DFT results

## dried amorphous SiO2, with strained, exposed Si and 1.4 free OH per nm², C atom (bonded to 2 H and 2 C; C-C 1.53 Å; one of 2 alike) of intact adsorbed HexSH, coverage 0.69 per nm²
r2SCAN+rVV10 results
remark: one small patch, and a learned potential made the glass; the surface is metastable, as it has a lower form
shortest bond length C-H: 1.09 Å
longest bond length C-H: 1.10 Å
height above the adsorbate-free surface's top heavy atom: 0.6 Å

## formation of Ti(CH3)Cl2* and HCl* from Ti(CH3)Cl3* and H* on Al-terminated γ-TiAl(110)
optB88-vdW//rev-vdW-DF2 results
remark: the same calculation in rev-vdW-DF2 missed its lab check
activation barrier from the separately adsorbed reactants: 2.28 eV

## the gas-phase reaction Ga(NMe2)(OH)2 → Ga(OH)2 + NMe2
ωB97M(2)//PBE0-D3(BJ) results
remark: not checked against measurements
bond dissociation enthalpy at 298 K: 310.8 kJ/mol

## SiC (P63mc, no. 186), substitutional Sn on the Si site at the C core of the basal 90° Shockley partial dislocation, 4H polytype, Burgers vector 1/3⟨1-100⟩, line along ⟨11-20⟩, glide plane (0001), core structure: glide set, with the double-period reconstruction, one defect per 12.3 Å of line
HSE06 on r2SCAN geometries results
remark: the same calculation in r2SCAN missed its lab check in Si
binding energy to the dislocation (positive if they attract, charge 0): 0.96 eV